DFT results

| compound | space group | theory | result |
|---|---|---|---|
| Föppl-structure dilithium peroxide | - | r2SCAN | u_rms of Li along c at 298 K 0.109 angstrom; u_rms,⊥c(Li, 298 K) 0.105 angstrom; u_rms of O along c at 298 K 0.084 angstrom; u_rms,⊥c(O, 298 K) 0.086 angstrom |
| BaTeS3 | Pnma | r²SCAN+rVV10 | root-mean-square displacement of sulfur atoms along a at 298 K 0.137 angstrom; b-axis RMS displacement of S at 298 K 0.137 angstrom; u_rms of S along c at 298 K 0.129 angstrom |
| CaYP₇O₂₀ | C2/c | r2SCAN | root-mean-square displacement of phosphorus atoms along a at 298 K 0.098 angstrom; b-axis RMS displacement of P at 298 K 0.099 angstrom; u_rms of P along c at 298 K 0.101 angstrom; root-mean-square displacement of oxygen atoms along a at 298 K 0.149 angstrom; b-axis RMS displacement of O at 298 K 0.148 angstrom; u_rms of O along c at 298 K 0.144 angstrom |
| Cu₄SiP₈ | I4₁/a | r2SCAN | u_rms of Cu along c at 298 K 0.093 angstrom; u_rms,⊥c(Cu, 298 K) 0.115 angstrom; u_rms of Si along c at 298 K 0.080 angstrom; u_rms,⊥c(Si, 298 K) 0.073 angstrom; u_rms of P along c at 298 K 0.077 angstrom; u_rms,⊥c(P, 298 K) 0.078 angstrom |
| SrPd₃O₆ | Cmmm | r2SCAN | root-mean-square displacement of oxygen atoms along a at 298 K 0.067 angstrom; b-axis RMS displacement of O at 298 K 0.069 angstrom; u_rms of O along c at 298 K 0.080 angstrom |
| Sr₂YFeO₅ | Cmc2₁ | r²SCAN+U | root-mean-square displacement of iron atoms along a at 298 K 0.064 angstrom; b-axis RMS displacement of Fe at 298 K 0.071 angstrom; u_rms of Fe along c at 298 K 0.083 angstrom; root-mean-square displacement of oxygen atoms along a at 298 K 0.082 angstrom; b-axis RMS displacement of O at 298 K 0.086 angstrom; u_rms of O along c at 298 K 0.097 angstrom |
| Cu2HgSiSe4 | I-42m | r2SCAN | u_rms of Se along c at 298 K 0.106 angstrom; u_rms,⊥c(Se, 298 K) 0.102 angstrom |
| Gd₂W₄O₁₅ | P2₁/c | r2SCAN | root-mean-square displacement of oxygen atoms along a at 298 K 0.117 angstrom; b-axis RMS displacement of O at 298 K 0.130 angstrom; u_rms of O along c at 298 K 0.131 angstrom |
| 3R-molybdenum(IV) telluride | - | r²SCAN+rVV10 | u_rms of Mo along c at 298 K 0.086 angstrom; u_rms,⊥c(Mo, 298 K) 0.077 angstrom; u_rms of Te along c at 298 K 0.090 angstrom; u_rms,⊥c(Te, 298 K) 0.082 angstrom |
| CaZnP | C2/m | r2SCAN | root-mean-square displacement of calcium atoms along a at 298 K 0.086 angstrom; b-axis RMS displacement of Ca at 298 K 0.100 angstrom; u_rms of Ca along c at 298 K 0.108 angstrom; root-mean-square displacement of zinc atoms along a at 298 K 0.090 angstrom; b-axis RMS displacement of Zn at 298 K 0.101 angstrom; u_rms of Zn along c at 298 K 0.101 angstrom |
| SrMn₆O₁₁ | Cmc2₁ | r²SCAN+U | root-mean-square displacement of strontium atoms along a at 298 K 0.088 angstrom; b-axis RMS displacement of Sr at 298 K 0.095 angstrom; u_rms of Sr along c at 298 K 0.083 angstrom; root-mean-square displacement of manganese atoms along a at 298 K 0.059 angstrom; b-axis RMS displacement of Mn at 298 K 0.060 angstrom; u_rms of Mn along c at 298 K 0.066 angstrom |
| hexagonal TlNiF₃ | P6₃/mmc | r²SCAN+U | u_rms of Tl along c at 298 K 0.133 angstrom; u_rms,⊥c(Tl, 298 K) 0.122 angstrom; u_rms of Ni along c at 298 K 0.077 angstrom; u_rms,⊥c(Ni, 298 K) 0.082 angstrom; u_rms of F along c at 298 K 0.113 angstrom; u_rms,⊥c(F, 298 K) 0.116 angstrom |
| delafossite AgScO₂ | - | r2SCAN | u_rms of Ag along c at 298 K 0.071 angstrom; u_rms,⊥c(Ag, 298 K) 0.126 angstrom; u_rms of Sc along c at 298 K 0.090 angstrom; u_rms,⊥c(Sc, 298 K) 0.066 angstrom; u_rms of O along c at 298 K 0.076 angstrom; u_rms,⊥c(O, 298 K) 0.080 angstrom |
| Pb2(SeO4)F2 | C2/c | r2SCAN | root-mean-square displacement of oxygen atoms along a at 298 K 0.138 angstrom; b-axis RMS displacement of O at 298 K 0.137 angstrom; u_rms of O along c at 298 K 0.133 angstrom; root-mean-square displacement of fluorine atoms along a at 298 K 0.152 angstrom; b-axis RMS displacement of F at 298 K 0.146 angstrom; u_rms of F along c at 298 K 0.129 angstrom |
| Fe₂(C₂O₄)(HPO₄)₂·2H₂O | P1̄ | r²SCAN+U+rVV10 | root-mean-square displacement of carbon atoms along a at 298 K 0.094 angstrom; b-axis RMS displacement of C at 298 K 0.096 angstrom; u_rms of C along c at 298 K 0.096 angstrom; root-mean-square displacement of phosphorus atoms along a at 298 K 0.096 angstrom; b-axis RMS displacement of P at 298 K 0.092 angstrom; u_rms of P along c at 298 K 0.082 angstrom |
| chalcopyrite magnesium silicon diphosphide | I4̄2d | r2SCAN | u_rms of Mg along c at 298 K 0.119 angstrom; u_rms,⊥c(Mg, 298 K) 0.099 angstrom; u_rms of Si along c at 298 K 0.082 angstrom; u_rms,⊥c(Si, 298 K) 0.082 angstrom; u_rms of P along c at 298 K 0.094 angstrom; u_rms,⊥c(P, 298 K) 0.085 angstrom |
| C₂H₅N₃OS | P2₁/c | r²SCAN+rVV10 | root-mean-square displacement of oxygen atoms along a at 298 K 0.182 angstrom; b-axis RMS displacement of O at 298 K 0.211 angstrom; u_rms of O along c at 298 K 0.170 angstrom; root-mean-square displacement of nitrogen atoms along a at 298 K 0.145 angstrom; b-axis RMS displacement of N at 298 K 0.170 angstrom; u_rms of N along c at 298 K 0.182 angstrom |
| CuMgAs₂O₇ | P2₁/c | r2SCAN | root-mean-square displacement of copper atoms along a at 298 K 0.076 angstrom; b-axis RMS displacement of Cu at 298 K 0.070 angstrom; u_rms of Cu along c at 298 K 0.097 angstrom; root-mean-square displacement of magnesium atoms along a at 298 K 0.079 angstrom; b-axis RMS displacement of Mg at 298 K 0.073 angstrom; u_rms of Mg along c at 298 K 0.089 angstrom |
| Ba₅Te₄Se | Immm | r²SCAN+rVV10 | root-mean-square displacement of selenium atoms along a at 298 K 0.110 angstrom; b-axis RMS displacement of Se at 298 K 0.128 angstrom; u_rms of Se along c at 298 K 0.113 angstrom |
| PBr7 | Pnma | r²SCAN+rVV10 | root-mean-square displacement of phosphorus atoms along a at 298 K 0.187 angstrom; b-axis RMS displacement of P at 298 K 0.196 angstrom; u_rms of P along c at 298 K 0.195 angstrom; root-mean-square displacement of bromine atoms along a at 298 K 0.216 angstrom; b-axis RMS displacement of Br at 298 K 0.221 angstrom; u_rms of Br along c at 298 K 0.222 angstrom |
| AgAlTeS | Cc | r²SCAN+rVV10 | root-mean-square displacement of tellurium atoms along a at 298 K 0.115 angstrom; b-axis RMS displacement of Te at 298 K 0.115 angstrom; u_rms of Te along c at 298 K 0.132 angstrom; root-mean-square displacement of sulfur atoms along a at 298 K 0.118 angstrom; b-axis RMS displacement of S at 298 K 0.117 angstrom; u_rms of S along c at 298 K 0.106 angstrom |
| α-titanium silicocarbide | - | r2SCAN | u_rms of Ti along c at 298 K 0.054 angstrom; u_rms,⊥c(Ti, 298 K) 0.052 angstrom; u_rms of Si along c at 298 K 0.056 angstrom; u_rms,⊥c(Si, 298 K) 0.111 angstrom; u_rms of C along c at 298 K 0.062 angstrom; u_rms,⊥c(C, 298 K) 0.057 angstrom |
| Mg2HgTe3 | Cc | r²SCAN+rVV10 | root-mean-square displacement of tellurium atoms along a at 298 K 0.139 angstrom; b-axis RMS displacement of Te at 298 K 0.138 angstrom; u_rms of Te along c at 298 K 0.145 angstrom |
| Ca₄CeN₄ | C2/m | r2SCAN | root-mean-square displacement of nitrogen atoms along a at 298 K 0.095 angstrom; b-axis RMS displacement of N at 298 K 0.091 angstrom; u_rms of N along c at 298 K 0.092 angstrom |